Calculated properties

| Compound | Symmetry | System | Functional | Remark | Result |
|---|---|---|---|---|---|
| Hf4SnGeSi2O16 | P-4m2 | -0.8% uniaxial strain along [001] | MACE-MPA-0 (machine-learned potential) | - | strain energy per atom 0.783 meV per atom; longitudinal stress in uniaxial tension (+) or compression (−) -2.670 GPa |
| HgPbSeTe | R3m | - | PBE0 | doubtful: the step to a band edge, which was taken from another method's bands, may not hold here | computed minimum vertical band gap 1.549 eV |
| WMo3S8 | Imm2 | -0.75% uniaxial strain along [100] | PBE+D3(BJ) | - | average volume per atom 17.2 Å3/atom |
| perovskite LaLuO<sub>3</sub> | - | +3% uniaxial deformation along [010] | PBE | - | strain energy per atom 5.603 meV per atom; longitudinal stress in uniaxial tension (+) or compression (−) 4.046 GPa |